GeSi5N8 [Pm] by GFN1-xTB (tight binding) => electron band mass 0.89 m₀
InSc₃N₄ [Cmmm, #65] by GGA-PBE => electron band mass 0.30 m₀
Al₂BP₃ [P3m1, #156] by TPSS => electron band mass 0.36 m₀
OsTeSe [Pmn2₁, #31] by GGA-PBEsol => electron band mass 0.37 m₀
In₄CdMgO₈ [F4̄3m, #216], ε_[110] = -3%, uniaxial by GGA-PBE => electron band mass 0.20 m₀
HfZr2GeO8 [Imm2] by PBE+U => electron band mass 0.63 m₀
Zn2SeTe [Pm], -0.75% biaxial strain in the (001) plane by GGA-PBE => electron band mass 0.10 m₀
hafnium zirconate [Pc, #7], under 7.5 GPa by GGA-PBEsol => electron band mass 1.46 m₀
cubic PbZrO3 [Pm-3m] by GGA-PBEsol => electron band mass 0.27 m₀
Zn₃Cd₂S₄Se [R3m, #160] by r2SCAN+rVV10 => electron band mass 0.16 m₀
α-sodium aluminum dioxide, ε_[11̄00] = +0.5%, uniaxial by GGA-PBE => electron band mass 0.38 m₀
AlGa₅N₆ [P3m1, #156], -0.5% isotropic strain within the (0001) plane by PBEsol+D3(BJ) => electron band mass 0.19 m₀
GaInAl2N4 [P4/mmm], at 4 GPa by AM05 => electron band mass 0.27 m₀
Al₂SeS, isolated sheet by LDA (remark: doubtful) => electron band mass 0.53 m₀
GeSc₂Se₂Te₂ [I4̄m2, #119], +2.25% axial strain along [100] at fixed cross-section by r²SCAN => electron band mass 0.41 m₀
Ga2AlN3 [P3m1] by r²SCAN => electron band mass 0.24 m₀